crystal	symmetry	system	theory	remark	surface energy per unit area [J/m^2]
Y₆InSi₂ (011)	Immm, orthorhombic	-	r²SCAN	-	1.2
NaSiP (0001)	P6₃mc, hexagonal	-	r2SCAN+rVV10	may be polar	1.1
Bi2WO6	Aea2	(111) surface	r²SCAN	-	0.7
NiRhP (110)	P4/nmm, tetragonal	spin polarization neglected	r²SCAN	-	1.7
ordered In₀.₁₂₅Ga₀.₈₇₅As (331)	F4̄3m, cubic	-	r²SCAN	may be polar	0.9
Tl9SbTe6	I4	(211) surface	r2SCAN+rVV10	perhaps lowered by a distortion	0.4
Rb2Pb2Te3	C2/c	(20-1) surface	r2SCAN+rVV10	-	0.2
Y4CI5	C2/m	(401) surface	r2SCAN+rVV10	-	0.3
K2ZrO3	Pnma	(011) surface	r²SCAN	-	0.4
Cd₂GeO₄ (112̄0)	R3̄, rhombohedral	-	r²SCAN	-	0.7
AgMg₂InTe₄ (110)	I4̄2m, tetragonal	-	r2SCAN+rVV10	-	0.4
Y₁₅PdAu₁₆ (331)	Fm3̄m, cubic	-	r²SCAN	-	1.1
Sc₂SiTe (101̄7)	R3̄m, rhombohedral	-	r²SCAN	-	0.8
Hf₂TaMn₃ (101̄2)	P6₃/mmc, hexagonal	-	r2SCAN+rVV10	-	2.6
LiTi₇Al₂₄ (001)	P4/mmm, tetragonal	-	r²SCAN	-	1.7
Pd₁₃Sn₂ (120)	P1̄, triclinic	-	RPBE	-	1.0
Sc₅Ru (101)	C2/m, monoclinic	-	r2SCAN+rVV10	-	1.3
Na₁₅Pb₄ (100)	I4̄3d, cubic	-	r²SCAN	-	0.4
Ba2Ge	Pnma	(210) surface	r²SCAN	-	0.5
Ag2Al2TeSe3	C2	(101) surface	r²SCAN	-	0.4
ordered Hf₀.₂₅Zr₀.₇₅O₂ (102)	I4̄2m, tetragonal	-	r²SCAN	-	1.8
ZrTaC	C2/m	(001) surface	r²SCAN	-	2.1
stannite Cu₂MgSnS₄ (001)	-	-	r2SCAN+rVV10	may be polar	1.2
BaZn11	I41/amd	(321) surface	r²SCAN	-	1.0
La₁₆RuO₁₆Se₃S₈ (100)	Cm, monoclinic	-	r²SCAN	-	0.7
Y₆Bi₁₇CrO₃₆ (210)	P1, triclinic	-	r²SCAN	-	0.5
LiSc3Pt4	Im-3m	(111) surface	r2SCAN+rVV10	-	1.7
YBO₃ (101)	Pnma, orthorhombic	-	r²SCAN	-	0.8
Rb2Pt(CN)4	P21/c	(10-4) surface	r2SCAN+rVV10	-	0.2
FeCoSi₂ (102)	P2₁, monoclinic	-	r²SCAN	-	2.2
RbCdGeAs₂ (010)	P1̄, triclinic	-	r²SCAN	-	0.3
ordered Mg₀.₂Hg₀.₈Te (210)	I4̄, tetragonal	-	r²SCAN	-	0.2